Simulation summary

An O atom (bonded to 3 In and 1 Zn; 2.61 Å from the defect) at an O vacancy (charge +2; the missing O was bonded to 2 In and 2 Zn; nearest metals Zn at 2.3 Å, In at 2.5 Å, In at 2.7 Å, Zn at 3.1 Å and Zn at 3.2 Å) in amorphous In-Zn mixed oxide with a molar In-to-Zn ratio of 1:1 was studied in HSE06 on r²SCAN geometries (remark: such values missed their lab check; a learned potential made the glass), where its ¹⁷O quadrupolar coupling constant C_Q equals 2.37 MHz. One Ne atom in OSG (SiCOH) with two methyl groups per three Si atoms (modeled as Si27C18O45H54) (static, min.-energy site, 1 cell, d(center–nearest atom) = 3.18 Å in pristine glass, min. contact d(Ne···H) = 3.13 Å) was studied in r²SCAN+rVV10 (remark: the glass is a bond-switching model), where its net Bader charge of the neon atom equals -0.01 e, its displacement of the most displaced atom of the amorphous host equals 0.05 Å and its host strain energy equals 0.00 eV. gaseous Rh(PF3) (name: (trifluorophosphine)rhodium) was studied in CCSD(T)//ωB97X-D3(BJ) (remark: not checked against measurements), where its IE_v equals 8.22 eV, its IE_ad equals 7.85 eV, its vertical first electron affinity equals 1.32 eV, its adiabatic electron affinity equals 1.55 eV and its vertical detachment energy of the anion equals 1.89 eV. Within HSE06, Nb_Zr defect in a free-standing 1T-ZrS2 monolayer (remark: a lower bound, as the guest's own compounds aren't counted; not checked against measurements) is found to have an energy of formation when neutral, zirconium-rich, taking niobium from its bcc crystal of 2.34 eV and an energy of formation when neutral, sulfur-rich, taking niobium from its bcc crystal of -2.95 eV. An O atom (bonded to 1 In and 3 Zn; 3.36 Å from the defect) at interstitial H (charge +1; as a hydroxyl; nearest metals Zn at 2.5 Å, In at 2.6 Å, Zn at 2.6 Å, Zn at 2.6 Å and Zn at 2.6 Å) in amorphous In-Zn oxide (In:Zn = 1:3) was studied in r2SCAN (remark: not checked against measurements; a learned potential made the glass; without the cell's charged background, about 0.2 eV higher per unit of positive charge; with the core hole its sign may differ), where its O 1s binding energy shift without final-state effects, relative to the O average in the defect-free film equals 0.28 eV and its O 1s binding energy shift without final-state effects, relative to the same atom in the absence of the defect equals 0.24 eV. Interstitial Sn in beta-Si3N4 [P6_3/m, #176] (in the lowest-energy configuration along its migration path) was studied in r2SCAN (remark: not checked against measurements), where its relaxation volume ΔV_rel of the +2 charge state, Fermi energy at the valence band edge equals 7.5 Å³ and its defect relaxation volume in charge state +2 at EF = E_CBM equals 12.1 Å³. A C atom (bonded to 3 H and N; one of 8 alike) of intact adsorbed Hf(NMe2)4 on surface-hydroxylated m-HfO2(-111) (2.3 OH_t and 2.3 OH_br per nm²) (surface concentration Γ = 0.76 nm⁻²) was studied in r²SCAN ΔSCF on r²SCAN+rVV10 geometries (remark: not checked against measurements; at best metastable, as a reacted form is lower), where its C 1s XPS peak shift in binding energy, with C bonded to 3 H and one N in vapor-phase Hf(NMe2)4 set to zero equals -0.63 eV, its initial-state contribution to the C 1s core-level shift relative to C bonded to 3 H and N in gas-phase Hf(NMe2)4 equals 0.40 eV and its ΔBE_final-state(C 1s) vs. C bonded to 3 H and N in Hf(NMe2)4(g) equals -1.03 eV. The reaction O-H* + SiMe2(C2H4CF3)(NMe2) → O-SiMe2(C2H4CF3)* + HNMe2 (SiMe2(C2H4CF3)(NMe2) = (dimethylamino)dimethyl(3,3,3-trifluoropropyl)silane) on amorphous SiO2 surface bearing 4.1 OH groups per nm² (1.45 nm² surface unit cell, gas-phase pressure of 10 Pa) was studied in transition-state theory on r²SCAN+rVV10 (remark: this method missed its lab check on sticking probabilities; one patch of a glass that a learned potential made; the saddle may be that of another motion; the slab has a lower form), where its log10 of the site-normalized net reaction rate in s⁻¹ at 150 °C, with competing channels neglected equals 2.3, its log10 of the site-normalized net reaction rate in s⁻¹ at 250 °C, with competing channels neglected equals 1.1, its log10 of the site-normalized net reaction rate in s⁻¹ at 350 °C, with competing channels neglected equals 0.3 and its log10 of the site-normalized net reaction rate in s⁻¹ at 450 °C, with competing channels neglected equals -0.2.